Computed values

Calculations on the band of the symmetric Mo-Cl stretch of Cl bonded to Mo (mixed with the Mo-S stretch of SH bonded to Mo; one mode per cell) at the reacting site after the step O-MoCl4* + H2S → O-MoCl3(SH)* + HCl (earlier: MoCl5 binds at O-H and loses Cl as HCl) on (101) surface of α-cristobalite SiO$_2$ with 4.9 Q³ silanols/nm² (slab model with a cell area of 1.6 nm²) with rev-vdW-DF2 (remark: not checked against measurements; the product may have lower forms) yield a per-cell infrared absorption intensity for light polarized normal to the surface of 14 km/mol.